Simulation summary

HSE predicts that rock-salt sodium fluoride (space group Fm-3m, No. 225) has a calculated minimum vertical band gap of 8.663 eV. In the lab, it shows a band gap of 11.5 eV (approximate).